Calculated properties

Task: estimate the r2SCAN result for Cs3 F5 in Fdd2, no. 43.
Answer: Cs 5p orbital occupancy per atom 5.9, centroid of the occupied Cs 5p PDOS (E$_{VBM}$ = 0) -5.60 eV, F 2p orbital occupancy per atom 5.5 and centroid of the occupied F 2p PDOS (E$_{VBM}$ = 0) -1.77 eV

Task: estimate the r2SCAN+U+rVV10 result for FeBr$_{2}$·4H$_{2}$O in P2$_{1}$/c, no. 14.
Answer: Fe 3d orbital occupancy per atom 6.2, centroid of the occupied Fe 3d PDOS (E$_{VBM}$ = 0) -3.18 eV, O 2p orbital occupancy per atom 5.0, centroid of the occupied O 2p PDOS (E$_{VBM}$ = 0) -5.76 eV, H 1s orbital occupancy per atom 0.4 and centroid of the occupied H 1s PDOS (E$_{VBM}$ = 0) -8.34 eV

Q: What does r2SCAN+U give for Ba3 Mo2 O9 Sr1 in P$\bar{3}$m1, no. 164?
A: The Ba 5p orbital occupancy per atom is 5.9, the centroid of the occupied Ba 5p PDOS (E$_{VBM}$ = 0) is -12.63 eV, the Mo 4d orbital occupancy per atom is 3.5, the centroid of the occupied Mo 4d PDOS (E$_{VBM}$ = 0) is -4.97 eV, the O 2p orbital occupancy per atom is 5.0 and the centroid of the occupied O 2p PDOS (E$_{VBM}$ = 0) is -3.61 eV.

Q: What does r2SCAN give for Cu1 Mo2 Pd9 in P4/mmm, no. 123?
A: The Mo 4d orbital occupancy per atom is 5.0, the DOS-weighted average of E − E$_{F}$ over occupied Mo 4d states is -3.02 eV, the Pd 4d orbital occupancy per atom is 9.2, the DOS-weighted average of E − E$_{F}$ over occupied Pd 4d states is -3.26 eV, the Cu 3d orbital occupancy per atom is 9.8 and the DOS-weighted average of E − E$_{F}$ over occupied Cu 3d states is -1.94 eV.

Q: What does r2SCAN give for Nb3 Pb1 S6 in P6$_{3}$/mcm, no. 193?
A: The Pb 6s orbital occupancy per atom is 1.9, the DOS-weighted average of E − E$_{F}$ over occupied Pb 6s states is -7.80 eV, the Pb 6p orbital occupancy per atom is 1.4, the Nb 4d orbital occupancy per atom is 4.1, the S 3p orbital occupancy per atom is 4.5 and the DOS-weighted average of E − E$_{F}$ over occupied S 3p states is -3.60 eV.

Task: estimate the r2SCAN+rVV10 result for Bi2 N1 S1 Sr6 in Fm$\bar{3}$m, no. 225.
Answer: Bi 6s orbital occupancy per atom 1.9, DOS-weighted average of E − E$_{F}$ over occupied Bi 6s states -11.38 eV, Bi 6p orbital occupancy per atom 4.8, DOS-weighted average of E − E$_{F}$ over occupied Bi 6p states -2.90 eV, N 2p orbital occupancy per atom 4.9 and DOS-weighted average of E − E$_{F}$ over occupied N 2p states -3.18 eV

Task: estimate the r2SCAN+rVV10 result for As1 F1 O1 in P2$_{1}$/c, no. 14.
Answer: F 2p orbital occupancy per atom 5.6 and centroid of the occupied F 2p PDOS (E$_{VBM}$ = 0) -4.00 eV

Q: What does r2SCAN+U+rVV10 give for AgCu2CoF8 in C2?
A: The F 2p orbital occupancy per atom is 5.7 and the centroid of the occupied F 2p PDOS (E$_{VBM}$ = 0) is -3.94 eV.

Task: estimate the r2SCAN+rVV10 result for Ce1 Cs2 Se4 Th1 in P2/m, no. 10.
Answer: Cs 5p orbital occupancy per atom 6.0, DOS-weighted average of E − E$_{F}$ over occupied Cs 5p states -10.45 eV, Ce 5d orbital occupancy per atom 1.8, Ce 4f orbital occupancy per atom 1.3, DOS-weighted average of E − E$_{F}$ over occupied Ce 4f states -0.89 eV and Th 6d orbital occupancy per atom 2.4

Task: estimate the r2SCAN+rVV10 result for Na2 S6 Sn2 U1 in C2/m, no. 12.
Answer: U 6d orbital occupancy per atom 2.9, U 5f orbital occupancy per atom 2.7, centroid of the occupied U 5f PDOS (E$_{VBM}$ = 0) -1.51 eV, Sn 5s orbital occupancy per atom 1.8, centroid of the occupied Sn 5s PDOS (E$_{VBM}$ = 0) -5.01 eV and Sn 5p orbital occupancy per atom 1.6

Q: What does r2SCAN give for triclinic bikitaite (LiAlSi$_{2}$O$_{6}$·H$_{2}$O)?
A: The Al 3p orbital occupancy per atom is 0.7, the centroid of the occupied Al 3p PDOS (E$_{VBM}$ = 0) is -3.45 eV, the H 1s orbital occupancy per atom is 0.3, the centroid of the occupied H 1s PDOS (E$_{VBM}$ = 0) is -6.58 eV, the Si 3p orbital occupancy per atom is 0.9 and the centroid of the occupied Si 3p PDOS (E$_{VBM}$ = 0) is -4.27 eV.

Q: What does r2SCAN give for Ag1 Ga5 Zn4 in C2/m, no. 12?
A: The Ga 4p orbital occupancy per atom is 2.4 and the DOS-weighted average of E − E$_{F}$ over occupied Ga 4p states is -3.91 eV.

Task: estimate the r2SCAN result for Ga4 Y3 Zn4 in Immm, no. 71.
Answer: Y 4d orbital occupancy per atom 2.2, DOS-weighted average of E − E$_{F}$ over occupied Y 4d states -2.09 eV, Zn 3d orbital occupancy per atom 9.9, DOS-weighted average of E − E$_{F}$ over occupied Zn 3d states -7.53 eV, Ga 4s orbital occupancy per atom 1.3 and DOS-weighted average of E − E$_{F}$ over occupied Ga 4s states -6.82 eV

Task: estimate the r2SCAN+rVV10 result for CuAs7PS7Cl in P21/c.
Answer: Cu 3d orbital occupancy per atom 9.7, centroid of the occupied Cu 3d PDOS (E$_{VBM}$ = 0) -1.41 eV, As 4s orbital occupancy per atom 1.8, centroid of the occupied As 4s PDOS (E$_{VBM}$ = 0) -9.85 eV, As 4p orbital occupancy per atom 3.0 and P 3p orbital occupancy per atom 3.1

Task: estimate the r2SCAN result for ordered LaNi$_{2}$In$_{0.5}$Ga$_{0.5}$ in P$\bar{3}$m1, no. 164.
Answer: In 5s orbital occupancy per atom 1.2, DOS-weighted average of E − E$_{F}$ over occupied In 5s states -6.52 eV, In 5p orbital occupancy per atom 2.4, DOS-weighted average of E − E$_{F}$ over occupied In 5p states -2.76 eV, Ga 4s orbital occupancy per atom 1.2 and DOS-weighted average of E − E$_{F}$ over occupied Ga 4s states -7.02 eV

Task: estimate the r2SCAN+rVV10 result for C30H38N6O2 in P-1.
Answer: C 2p orbital occupancy per atom 2.7, centroid of the occupied C 2p PDOS (E$_{VBM}$ = 0) -5.85 eV, H 1s orbital occupancy per atom 0.7, centroid of the occupied H 1s PDOS (E$_{VBM}$ = 0) -6.04 eV, O 2p orbital occupancy per atom 4.1 and centroid of the occupied O 2p PDOS (E$_{VBM}$ = 0) -5.40 eV

Q: What does r2SCAN give for Ge2 O6 Si1 in C2/c, no. 15?
A: The O 2p orbital occupancy per atom is 5.1 and the centroid of the occupied O 2p PDOS (E$_{VBM}$ = 0) is -2.29 eV.

Task: estimate the r2SCAN+U result for Fe1 Mn3 O14 Sr6 in Amm2, no. 38.
Answer: Mn 3d orbital occupancy per atom 4.8, DOS-weighted average of E − E$_{F}$ over occupied Mn 3d states -4.27 eV, Fe 3d orbital occupancy per atom 5.6, DOS-weighted average of E − E$_{F}$ over occupied Fe 3d states -5.88 eV, O 2p orbital occupancy per atom 5.1 and DOS-weighted average of E − E$_{F}$ over occupied O 2p states -2.43 eV

Q: What does r2SCAN+rVV10 give for C20H36N2O4 in P-1?
A: The N 2p orbital occupancy per atom is 3.6 and the centroid of the occupied N 2p PDOS (E$_{VBM}$ = 0) is -4.12 eV.

Task: estimate the r2SCAN result for O8 Ra1 Sr1 Y4 in Pmc2$_{1}$, no. 26.
Answer: Y 4d orbital occupancy per atom 1.2, centroid of the occupied Y 4d PDOS (E$_{VBM}$ = 0) -1.88 eV, O 2p orbital occupancy per atom 5.1 and centroid of the occupied O 2p PDOS (E$_{VBM}$ = 0) -1.29 eV

Task: estimate the r2SCAN result for In1 Pb3 Zr5 in P6$_{3}$/mcm, no. 193.
Answer: Zr 4d orbital occupancy per atom 3.1, DOS-weighted average of E − E$_{F}$ over occupied Zr 4d states -1.50 eV, In 5s orbital occupancy per atom 1.1, DOS-weighted average of E − E$_{F}$ over occupied In 5s states -6.02 eV, In 5p orbital occupancy per atom 2.2 and DOS-weighted average of E − E$_{F}$ over occupied In 5p states -2.72 eV

Task: estimate the r2SCAN result for La2 Pd3 Pt1 Sn2 in P3m1, no. 156.
Answer: Pt 5d orbital occupancy per atom 9.0, DOS-weighted average of E − E$_{F}$ over occupied Pt 5d states -3.38 eV, Sn 5s orbital occupancy per atom 1.4, DOS-weighted average of E − E$_{F}$ over occupied Sn 5s states -7.91 eV, Sn 5p orbital occupancy per atom 2.8 and DOS-weighted average of E − E$_{F}$ over occupied Sn 5p states -2.92 eV

Task: estimate the r2SCAN+rVV10 result for C$_{7}$H$_{8}$O$_{5}$ in C2/c, no. 15.
Answer: C 2p orbital occupancy per atom 2.5, centroid of the occupied C 2p PDOS (E$_{VBM}$ = 0) -5.27 eV, H 1s orbital occupancy per atom 0.7, centroid of the occupied H 1s PDOS (E$_{VBM}$ = 0) -5.02 eV, O 2p orbital occupancy per atom 4.5 and centroid of the occupied O 2p PDOS (E$_{VBM}$ = 0) -3.67 eV

Q: What does r2SCAN+rVV10 give for C20H14S2 in P-1?
A: The C 2p orbital occupancy per atom is 3.1, the H 1s orbital occupancy per atom is 0.7, the centroid of the occupied H 1s PDOS (E$_{VBM}$ = 0) is -5.79 eV, the S 3p orbital occupancy per atom is 4.1 and the centroid of the occupied S 3p PDOS (E$_{VBM}$ = 0) is -2.31 eV.